Computed values

[r2SCAN] VxSc1−xB2 (x = 0.5) (No. 191), random-alloy phase: ΔH_f = -0.85 eV/atom